| crystal | space group | system | theory | remark | result |
|---|---|---|---|---|---|
| niobium diboride | P6/mmm | Ag diffusing interstitially | PBEsol on r2SCAN geometries | not checked against measurements | in-plane migration barrier, (001) plane 3.87 eV; upper bound on the 3D migration barrier 3.89 eV; solution energy at the highest saddle point, relative to bulk Ag 13.30 eV; energy cost of the true interstitial over the most stable form, where it replaces a host atom on its site 3.78 eV; migration barrier for purely interstitial diffusion, without occupying a host lattice site 0.11 eV |
| zirconium disilicide | Cmcm | Na diffusing interstitially, axes c < a < b | PBEsol on r2SCAN geometries | not checked against measurements | activation energy for migration in the [001] direction 1.07 eV; in-plane migration barrier, (010) plane 1.15 eV; upper bound on the 3D migration barrier 3.52 eV; solution energy at the highest saddle point, relative to bulk Na 5.56 eV |
| NiSi2 | Fm-3m | Pd migration by the vacancy mechanism, on Si's site, paired with a vacancy of Si | RPBE on r2SCAN geometries | not checked against measurements; a lower, disordered structure isn't counted; activation energies built on it missed their lab check | migration energy for three-dimensional diffusion 1.32 eV; energy of the highest solute–vacancy exchange transition state above the lowest-energy solute–vacancy pair 1.32 eV |
| RhSi | Pnma | Ga migration by the vacancy mechanism, on Si's site, paired with a vacancy of Si, axes b < a < c | r2SCAN meta-GGA | not checked against measurements; activation energies built on it missed their lab check | activation energy for migration in the [010] direction 0.92 eV; upper bound on the 3D migration barrier 1.87 eV; energy of the highest solute–vacancy exchange transition state above the lowest-energy solute–vacancy pair 0.88 eV |
| ZrN | Fm-3m | Hf migration by the vacancy mechanism, on Zr's site, paired with a vacancy of Zr | optB86b-vdW on r2SCAN geometries | not checked against measurements; activation energies built on it missed their lab check | migration energy for three-dimensional diffusion 4.58 eV; energy of the highest solute–vacancy exchange transition state above the lowest-energy solute–vacancy pair 4.58 eV |
| dinickel silicide | Pnma | Ru diffusing by the vacancy mechanism, on Ni's site, paired with a vacancy of Ni, axes b < a < c | optB86b-vdW on r2SCAN geometries | not checked against measurements; activation energies built on it missed their lab check | activation energy for migration in the [010] direction 1.44 eV; upper-bound migration barrier for diffusion in the (100) plane 2.21 eV; upper bound on the 3D migration barrier 2.54 eV; energy of the highest solute–vacancy exchange transition state above the lowest-energy solute–vacancy pair 1.44 eV |
| V2N | P-31m | Si migration by the vacancy mechanism, on V's site, paired with a vacancy of V | RPBE on r2SCAN geometries | not checked against measurements; activation energies built on it missed their lab check | activation energy for migration in the [001] direction 2.57 eV; upper bound on the 3D migration barrier 2.68 eV; energy of the highest solute–vacancy exchange transition state above the lowest-energy solute–vacancy pair 2.41 eV |
| diffusion of the pair of substitutional S and a vacancy on Ni sites along the coincidence interface of NiAl(110) with Si-terminated 3C-SiC(111) | - | matched at 10:14 surface cells, rotated by 10.9°, SiC strained by 1.4% and -0.6% | DFT (PBEsol) | the same calculation in r2SCAN missed its lab check; an idealized interface | migration barrier E_m, [001] direction 3.42 eV; migration barrier E_m, [1-10] direction 3.42 eV; migration barrier along the easiest direction, referenced to bulk 0.72 eV; migration barrier in the easiest direction minus the bulk's, plus the segregation energy -1.52 eV |